{"formula": "β-Si3N4", "sg": "P63/m", "case": "Al on Si's site next to interstitial H, net spin 0 μB at charge 0 and 1 μB at charge -1, in a metastable form at charge 0", "xc": "DFT-HSE06", "remark": "a lower electronic state was found; one charge is never the lowest (negative U); from an extrapolated curve; such values missed their lab check", "E_rel (q = -1, from the q = 0 geometry) [eV]": 2.39}
{"formula": "4H-carborundum", "sg": "P63mc", "case": "pair made of As incorporated on the Si sublattice and vanadium incorporated on the Si sublattice, on the hexagonal site of Si and the quasi-cubic site of Si, net spin 0 μB at charge +2 and 1 μB at charge +1", "xc": "DFT-HSE06", "remark": "the pair isn't bound at some charges; such values missed their lab check", "E_rel (q = +2, from the q = +1 geometry) [eV]": 0.34, "Huang–Rhys factor in charge state +2, starting from the geometry of charge state +1": 4.2, "effective vibrational energy ħΩ of the charge +2 state along the +2/+1 configuration coordinate [meV]": 73, "E_rel (q = +1, from the q = +2 geometry) [eV]": 0.34, "Huang–Rhys factor in charge state +1, starting from the geometry of charge state +2": 4.3, "effective vibrational energy ħΩ of the charge +1 state along the +2/+1 configuration coordinate [meV]": 72}
{"formula": "A-type lanthanum sesquioxide", "case": "Cr incorporated on the La sublattice, net spin 1 μB at charge +4 and 0 μB at charge +3", "xc": "DD-r²SCAN", "remark": "an unsure charge correction; such values missed their lab check", "E_rel (q = +4, from the q = +3 geometry) [eV]": 1.07, "Huang–Rhys factor in charge state +4, starting from the geometry of charge state +3": 39, "effective vibrational energy ħΩ of the charge +4 state along the +4/+3 configuration coordinate [meV]": 23, "E_rel (q = +3, from the q = +4 geometry) [eV]": 1.14, "Huang–Rhys factor in charge state +3, starting from the geometry of charge state +4": 38, "effective vibrational energy ħΩ of the charge +3 state along the +4/+3 configuration coordinate [meV]": 25}
{"formula": "θ-Al2O3", "sg": "C2/m", "case": "Si on Al's site, on the Al site with 4 O neighbours at a mean 1.77 Å, net spin 0 μB at charge +1 and 1 μB at charge 0", "xc": "DD-r²SCAN", "remark": "one charge is never the lowest (negative U); from an extrapolated curve; such values missed their lab check", "E_rel (q = 0, from the q = +1 geometry) [eV]": 2.69, "Huang–Rhys factor in charge state 0, starting from the geometry of charge state +1": 38}